DFT results

- barium difluoride (Fm-3m, no. 225), fluorite-type structure, in shear on (001) along [110], other stresses relaxed: r2SCAN (remark: past the first instability in r2SCAN) minimum F–F distance at maximum stress among atoms that are neighbors in the unstrained crystal 2.89 Å, largest separation of initially neighboring fluorine atoms at the highest stress reached 3.61 Å, shortest interatomic distance d(Ba–F) at the highest stress for pairs that were neighbours before straining 2.55 Å, maximum Ba–F bond length at peak stress (bonds as defined in the unstrained crystal) 2.98 Å